DFT results

Task: estimate the rVV10 result for Mo1 Nb1 S4 (P-6m2) (remark: doubtful: the average over energy may be far from the value at the Fermi level itself, and can even change the other way).
Answer: mean density of states in a window of roughly ±0.4 eV centred on E_F 0.372 states/eV per atom

Task: estimate the DFT-PBE result for a lead dopant on an antimony site in ullmannite-type PdSbS (P213) (site fraction 1/8).
Answer: mean density of states in a window of roughly ±0.4 eV centred on E_F 0.409 states/eV per atom

Task: estimate the DFT-r2SCAN result for a neutral O vacancy (site 3 of 3) in In4O3Te3 (P1) (30-atom cell) (remark: doubtful: the cell's symmetry or starting geometry may have kept it from a lower structure).
Answer: mean density of states in a window of roughly ±0.4 eV centred on E_F 0.225 states/eV per atom

Q: What does SCAN give for Al5 Cu1 Mo1 W1 (P4/mmm)?
A: The mean density of states in a window of roughly ±0.4 eV centred on E_F is 0.108 states/eV per atom.

Task: estimate the DFT-r2SCAN result for a phosphorus dopant on a carbon site (next to 3 Hf and 3 Zr) in C3 Hf2 Zr1 (P-3m1) (site fraction 1/12).
Answer: mean density of states in a window of roughly ±0.4 eV centred on E_F 0.145 states/eV per atom

Q: What does r2SCAN+rVV10 give for ordered HfSnS1.5Te1.5Se (Pm)?
A: The mean density of states in a window of roughly ±0.4 eV centred on E_F is 0.179 states/eV per atom.

Task: estimate the DFT (LDA) result for Cd substituting for Na in NaSn5 (P-421m) (1 in 4).
Answer: mean density of states in a window of roughly ±0.4 eV centred on E_F 0.286 states/eV per atom

Q: What does PBE+D4 give for a neutral Si vacancy (8-fold site) in BaMg4Si3 (P4/mmm) (32-atom cell)?
A: The mean density of states in a window of roughly ±0.4 eV centred on E_F is 0.254 states/eV per atom.

Task: estimate the DFT-r2SCAN result for a neutral nickel vacancy in B19′ NiTi (-1.5% biaxial strain in the (010) plane, 24-atom supercell).
Answer: mean density of states in a window of roughly ±0.4 eV centred on E_F 0.906 states/eV per atom

Task: estimate the DFT-PBEsol result for a neutral palladium vacancy in Pd1 Pt3 Si4 (Pm) (32-atom supercell).
Answer: mean density of states in a window of roughly ±0.4 eV centred on E_F 0.266 states/eV per atom

Task: estimate the DFT-PBE result for Mo1 Si8 Ta2 Ti1 (Pmm2).
Answer: mean density of states in a window of roughly ±0.4 eV centred on E_F 0.451 states/eV per atom

Task: estimate the optB88-vdW result for a neutral nitrogen vacancy (next to 4 Mo and 2 W) in ordered W0.5Mo0.5N (Pmc21) (32-atom supercell).
Answer: mean density of states in a window of roughly ±0.4 eV centred on E_F 0.403 states/eV per atom